Within EAM (force field), the rhombohedral NiAl<sub>6</sub> (11-20) surface (R-3) (11.0 Å film) is found to have a surface formation energy of 1.2 J m⁻².
Within r2SCAN meta-GGA, the trigonal In<sub>2</sub>CuAu<sub>3</sub>Sn<sub>3</sub> (11-20) surface (P3m1) (4.6 Å film) is found to have a surface formation energy of 0.6 J m⁻².
the tetragonal PtCu (0 0 1) surface (I4<sub>1</sub>/amd) (3.8 Å film) was studied in HSE06 hybrid DFT (remark: doubtful: it includes the strain energy of another functional's geometry), where its surface formation energy equals 1.8 J m⁻².
Within DFT (PBEsol), the (11-20) surface of CoPtCu4 (P-3m1) (7.8 Å film) is found to have a surface formation energy of 2.0 J m⁻².
the tetragonal BaIrSnGe (1 0 0) surface (P4/nmm) (4.2 Å film) was studied in r2SCAN meta-GGA, where its surface formation energy equals 0.8 J m⁻².
Within r2SCAN+SOC, the monoclinic Pd<sub>8</sub>Au<sub>2</sub>Te (1 1 0) surface (C2/m) (3.9 Å film) (remark: doubtful: it includes the strain energy of another functional's geometry) is found to have a surface formation energy of 1.5 J m⁻².
the tetragonal CoPt<sub>3</sub> (1 0 0) surface (I4/mmm) (7.6 Å film) was studied in MEAM (force field), where its surface formation energy equals 2.3 J m⁻².
Within HSE06 hybrid DFT, the (101) surface of Mg4Pd5Cu (P4/mmm) (12.3 Å film) (remark: doubtful: it includes the strain energy of another functional's geometry) is found to have a surface formation energy of 1.5 J m⁻².
the tetragonal Y<sub>5</sub>SiSe<sub>4</sub> (1 0 0) surface (I4/m) (9.0 Å film) was studied in DFT-LDA (remark: doubtful: it includes the strain energy of another functional's geometry), where its surface formation energy equals 1.2 J m⁻².
the tetragonal KRh<sub>2</sub>P<sub>2</sub> (1 0 0) surface (I4/mmm) (5.8 Å film) was studied in WC, where its surface formation energy equals 1.3 J m⁻².
Within r2SCAN+SOC, the tetragonal Mg<sub>4</sub>La<sub>5</sub>Al (1 1 0) surface (P4/mmm) (5.5 Å film) (remark: doubtful: it includes the strain energy of another functional's geometry) is found to have a surface formation energy of 0.9 J m⁻².
the tetragonal BeTl<sub>2</sub>SiTe<sub>4</sub> (1 0 0) surface (I-42m) (4.2 Å film) was studied in HSE06 hybrid DFT, where its surface formation energy equals 0.2 J m⁻².
Within r2SCAN meta-GGA, the AlB2-type scandium diboride (10-11) surface (4.3 Å film) is found to have a surface formation energy of 2.5 J m⁻².
Within HSE06 hybrid DFT, the (100) surface of Ag7Cu2 (C2/m) (4.3 Å film) (remark: doubtful: it includes the strain energy of another functional's geometry) is found to have a surface formation energy of 1.0 J m⁻².
Within MACE-MPA-0 (machine-learned potential), the hexagonal cesium auride oxide (10-10) surface (P6<sub>3</sub>/mmc) (20.1 Å film) is found to have a surface formation energy of 0.1 J m⁻².
Within DFT (PBEsol), the (100) surface of GaAl2AsSb2 (I-4m2) (10.6 Å film) is found to have a surface formation energy of 0.6 J m⁻².